First-principles data

MoSi₂, step edge parallel to [11̄1] between (110) terraces, C11b structure, unreconstructed, one layer high, from the vicinal (2 1 -1) surface with terraces 5.9 Å wide, third lowest-energy edge termination in PBEsol at midway chemical potentials, whose least coordinated atom is Mo with 5 neighbours, with 1 fewer Si atom per period than the crystal and its terraces would have
functional: DFT-PBEsol
remark: such dipoles came out smaller than the few measured ones
step dipole moment per repeat unit (positive when it reduces the work function): 0.369 D

a 3-atom Pt cluster on Ag(111), lowest form found, unreacted with the surface
functional: DFT-PBEsol
remark: the same calculation in r2SCAN+rVV10 missed its lab check; the program warned about an electronic state
binding energy per atom relative to free atoms (positive = bound): 4.86 eV

gaseous SbCl3(PH3)
functional: PBE0-D3(BJ)
total dipole moment: 4.09 D
energy of the highest occupied molecular orbital: -7.98 eV
theoretical HOMO-LUMO energy gap: 6.15 eV
ZPE: 75.7 kJ/mol
entropy at 298 K and standard pressure: 435 J/(mol K)
wavenumber of the strongest IR-active mode in the harmonic approximation: 347 cm-1

tetragonal Hf₀.₅Zr₀.₅O₂ in P42/nmc with non-compensating O vacancies at 3.12% of the O sites, coherent with the (111) plane of the polar phase at +2% biaxial strain, in its own most stable orientation, one SQS supercell (Hf₁₆Zr₁₆O₆₂)
functional: DFT (LDA)
remark: not checked against measurements; the tetragonal cell is distorted, and is tetragonal only on average
theoretical electronic band gap (counting any defect levels): 0.89 eV

polar orthorhombic (Pca21) ZrO2 with Gd on 12.5% of the cation sites and Ta on 12.5% of the cation sites, stress-free, one quasi-random Zr24Gd4Ta4O64 cell, uniform polarization reversal with the polar and spacer layers swapping roles
functional: r²SCAN+rVV10
mean anion–cation relative displacement: 0.567 Å
effective anion charge averaged over the switching path: -1.97 e

gas-phase dissociative electron attachment e⁻ + TaF5(NMe3) → TaF4(NMe3)⁻ (as loosely held pieces) + F
functional: B2GP-PLYP-D3(BJ)//ωB97X-D3(BJ)
remark: not checked against measurements
E_th (thermochemical, 0 K): 5.48 eV

NiAl (space group Pm3̄m), Zr dissolved, chemical-potential range limited by precipitation of the pure elements or by vacancies forming spontaneously, without other compounds as competing phases
functional: RPBE on r²SCAN geometries
remark: the same calculation in r2SCAN missed its lab check; this route is in doubt
Q (V_Ni mechanism, equilibrium, Ni-rich, from the most stable site): 6.10 eV
equilibrium activation energy for diffusion by the Al vacancy mechanism, relative to its most stable site (Ni-rich limit): 2.24 eV
equilibrium activation energy for diffusion by the Ni vacancy mechanism, relative to its most stable site (Al-rich limit): 2.98 eV
Q (V_Al mechanism, equilibrium, Al-rich, from the most stable site): 3.28 eV

Rh3Te4 (space group C2/m), r2SCAN structure, axes b < c < a
functional: HSE06 + Boltzmann transport with a constant mean free path
remark: not checked against measurements
relative resistivity change in a transverse magnetic field (orbital effect, averaged over three axes, B times mean free path of 100 T nm): 1.3 %
relative resistivity change in a transverse magnetic field (orbital effect, averaged over three axes, B times mean free path of 1000 T nm): 37 %
relative resistivity change from orbital motion in a longitudinal magnetic field, averaged over three axes at Bℓ = 100 T nm: 0.98 %
relative resistivity change from orbital motion in a longitudinal magnetic field, averaged over three axes at Bℓ = 1000 T nm: 29 %

ScPd (space group Pm3̄m)
functional: RPBE
remark: not checked against measurements
combined area of the spin-up and spin-down Fermi surfaces: 37.7 Å⁻²
Fermi velocity averaged over the Fermi surface: 6.64 ×10⁵ m/s
Fermi-level DOS per atom: 0.676 states/(eV atom)

formation of [BOF(OH)₂]²⁻(aq) and H⁺(aq) from [BF(OH)₃]⁻(aq)
functional: ωB97M-V/SMD//B3LYP-D4 with no outer waters and a literature proton hydration energy
remark: this method missed its lab check; the method's mean absolute error on like measurements is 4.1 log units
acid dissociation constant (pKa) at 25 °C: 28.8
standard reaction Gibbs energy at 25 °C: 164.4 kJ/mol

amorphous SiO2 with 1.4 free OH per nm², one impact of a neutral 50 eV Ar atom, incident at 30° from the normal, on a line that passes 1.84 Å from O 1.0 Å below the top and 1.53 Å from O 2.8 Å below the top, slab at 0 K, depths below the host's highest atom, negative above it
functional: r²SCAN molecular dynamics
remark: one trajectory, not a mean; a learned potential made the glass
projectile nearest-neighbour distance after 130.6 fs: 3.57 Å

amorphous ternary oxide containing indium and zinc in a mole ratio of 1 to 1, In atom (bonded to 5 O; 3.97 Å from the defect) at an O vacancy holding two H (charge +2; as one H on metal and a hydroxyl; the missing O was bonded to 4 In; nearest metals In at 1.9 Å, In at 2.2 Å, In at 2.3 Å, In at 2.3 Å and Zn at 3.5 Å)
functional: HSE06 on r²SCAN geometries
remark: such values missed their lab check, which had only other elements; a learned potential made the glass
C_Q(¹¹⁵In): 220 MHz

aqueous-phase attack of the OH⁻ ion that cleaves the Si–N bond of Si(OH)₃-NH₂ (a cluster representing silicon nitride), extra explicit waters: 4, etchant: 1 M, mechanism: associative, path: alternative to the lowest found
functional: DLPNO-CCSD(T)/CBS//B3LYP-D4 plus ωB97M-V/SMD solvation
remark: this method missed its lab check; ωB97M-V's Si-N barriers are far below those from measured etch rates
Δ‡G at 25 °C (greatest increase from the reactants or any preceding local minimum): 61.4 kJ/mol

a-InGaZnO₄ (low density, 5.24 g/cc), O atom (bonded to 1 In and 2 Ga; 2.97 Å from the defect) at an O vacancy (charge 0; the missing O was bonded to 1 Ga and 2 Zn; nearest metals Ga at 1.6 Å, Zn at 1.7 Å, Zn at 2.1 Å, Zn at 2.9 Å and Ga at 3.0 Å)
functional: DFT-r2SCAN
remark: not checked against measurements; a learned potential made the glass; includes a lasting rearrangement of the glass; with the core hole its sign may differ
initial-state chemical shift of the O 1s binding energy from its mean in the defect-free film: 0.28 eV
O 1s binding energy shift in the initial-state approximation, relative to the same atom without the defect: -0.06 eV

MFM capacitor at 0 V (ferroelectric: tetragonal P4mm PbTiO₃ (001), both electrodes: Pt (001)), 17 cation planes thick, ending in TiO2, fcc Pt strained to fit the film, abrupt single-domain model, with Sn in place of all the outermost cations at its top interface, at the bottom electrode
functional: spin-polarized r²SCAN+rVV10 on geometries relaxed without spin
remark: the same calculation in r2SCAN+rVV10 missed its lab check; carriers spilled into the film in r2SCAN+rVV10, so barriers and fields reflect a pinned band edge, not the interface; includes any change in the interface's bonding
n-type Schottky barrier for P away from the electrode relative to P toward it: 0.71 eV

gaseous WF3(OH)⁻, anion of: trifluoro(hydroxo)tungsten
functional: ωB97M-V//ωB97X-D3(BJ)
ground state multiplicity M: 2

aqueous Si–O hydrolysis (cluster: Si(OSiH₃)(OH)₂-OSiH₃, model for: SiO₂, reagent: H2O, assisting species: NH₃), 3 additional explicit H₂O, etchant at 1 mol L⁻¹, associative reaction path
functional: ωB97M-V/SMD//B3LYP-D4
remark: this method missed its lab check
gas-phase electronic component of the free-energy barrier at 25 °C: -11.8 kJ/mol
continuum solvation component of the Gibbs free energy barrier at 25 °C: -4.5 kJ/mol
zero-point component ΔE_ZPE of the Gibbs activation energy at 25 °C: 18.8 kJ/mol
thermal enthalpy component of the free energy barrier at 25 °C: -6.8 kJ/mol
activation entropy term −TΔS‡ at 25 °C: 71.9 kJ/mol

CH₃NC(CH₂)NCH₃ adsorbed on the Ru (101̄1) facet
functional: RPBE//rev-vdW-DF2
remark: the same calculation in rev-vdW-DF2 missed its lab check
formation energy w.r.t. CH₄(g) + NH₃(g) + H₂(g): 5.10 eV

Na₂Si₂O₅ in the amorphous state, reaction Si-O + H2O → Si-OH + H-O of one molecule with one Si-O bond, one site chosen for a low-lying TS, bond length 1.57 Å, attacked Si neighbors: 4 O, leaving O neighbors: 1 Si + 3 Na, angles to the bond: 119°, 119°, 120°
functional: rev-vdW-DF2 on r²SCAN+rVV10 geometries
remark: barely checked against measurements; a learned potential made the glass; other bonds change too; probably about 0.2 eV too low, to judge by coupled cluster on molecules; the search is unsure in glasses with a metal; includes the molecule's move from another atom, where it may react more easily; the attacked bond doesn't fully break
E_a (from the molecule's lowest state next to the bond): 1.19 eV

gas-phase reaction CH3NCHC(CH2)OH → CH3NCHCCH + H2O
functional: PBE0-D3(BJ)
modulus of the imaginary harmonic frequency of the transition structure: 1078 cm-1
transition-state C–H bond length for the bond being broken: 1.653 Å
transition-state C–O bond length for the bond being broken: 1.544 Å
O-H separation at the saddle point for the nascent bond: 1.096 Å

polar Pca2₁ ZrO₂ with cation-site fractions of 3.12% Gd and 3.12% Ta, zero stress, single Zr₃₀GdTaO₆₄ SQS, single domain, axis 1 ∥ long axis, axis 3 ∥ P (fluorite reference)
functional: DFT (LDA)
remark: not checked against measurements
stiffness tensor element c44: 86 GPa
stiffness tensor element c55: 92 GPa
stiffness tensor element c66: 129 GPa

amorphous ternary oxide containing indium and gallium in a mole ratio of 3 to 1, O atom (neighbours In at 2.12 Å (which has 5 O), In at 2.17 Å (6 O), In at 2.17 Å (5 O)), defect-free, melt-quenched sample 3
functional: LAK ΔSCF on r²SCAN geometries
remark: not checked against measurements; a learned potential made the glass
O 1s core-level binding energy shift relative to the O average in the defect-free film: -0.04 eV

gas-phase reaction TaCl4(O2CH) → TaHCl4 + CO2
functional: transition-state theory on ωB97M-V//PBE0-D3(BJ)
remark: not checked against measurements
decadic logarithm of k∞ in s⁻¹ at a temperature of 200 °C: -2.9
decadic logarithm of k∞ in s⁻¹ at a temperature of 300 °C: -0.1
decadic logarithm of k∞ in s⁻¹ at a temperature of 400 °C: 2.0

gaseous TeH(iPr), name: hydrido(isopropyl)tellurium
functional: ωB97X-D3(BJ)
ZPE correction: 2.751 eV